Calculated properties

crystal & space group & system & theory & remark & density of electronic states g(E) within roughly 0.2 eV on either side of the Fermi level [states/eV per atom] \\
\hline
PbBi & P4/mmm & (110) face, slab thickness = 7.3 Å & PBEsol & - & 0.582 \\
TiGeSi & F222 & (110) surface, 8.4 Å film & optB86b-vdW & - & 0.568 \\
Rh & Fm-3m & (311) surface, 17.1 Å film & PBE & - & 1.476 \\
IrNiSi2 & Pmc21 & (010) face, slab thickness = 6.0 Å & PBE & - & 0.640 \\
Ni3Sn & P63/mmc & (0001) face, slab thickness = 8.4 Å & PBE & doubtful & 0.902 \\
SrAuSi3 & I4mm & (100) face, slab thickness = 4.4 Å & BLYP & - & 0.504 \\
rhombohedral Sb & R-3m & (0001) face, slab thickness = 11.0 Å & WC & doubtful: the k-mesh, or the interpolation on it, may be too coarse & 0.072 \\
WVS3Te & Pmn21 & two-dimensional crystal, 2-layer slab & optB88-vdW & - & 0.549 \\
Ta4WC5 & Immm & (010) face, slab thickness = 4.4 Å & PBEsol & - & 0.416 \\
TiSi2 & - & (001) film, about 9 Å thick, with Hf for the outermost Ti & LDA & - & 0.594 \\
PdAu3 & C2/m & (100) face, slab thickness = 9.4 Å & PBE & - & 0.400 \\
ZnSiSb2 & R3m & (11-20) face, slab thickness = 6.4 Å & r2SCAN+SOC & - & 0.483 \\